Calculated properties

monoclinic HfO2 (P21/c), N on O's site, on the O site with 3 Hf neighbours at a mean 2.08 Å, net spin 1 μB at charge +2 and 0 μB at charge +1, in a metastable form at charge +1 / r²SCAN (remark: it has rearranged away from the named sites; one charge is never the lowest (negative U)) / mass-weighted displacement ΔQ between the charge states (+2/+1): 4.78 amu^½ Å / largest displacement of an atom between the charge states (+2/+1): 0.46 Å
c-silicon, gold-aluminum pair (AuSi–AlSi), net spin 2 μB at charge 0 and 1 μB at charge -1 / r²SCAN (remark: the spin is unsure) / mass-weighted displacement ΔQ between the charge states (0/-1): 2.10 amu^½ Å / largest displacement of an atom between the charge states (0/-1): 0.11 Å
beta-Si3N4 (P63/m), vacancy of Si, net spin 1 μB at charge -3 and 0 μB at charge -4 / HISS (remark: an unsure charge correction) / mass-weighted displacement ΔQ between the charge states (-3/-4): 1.19 amu^½ Å / largest displacement of an atom between the charge states (-3/-4): 0.14 Å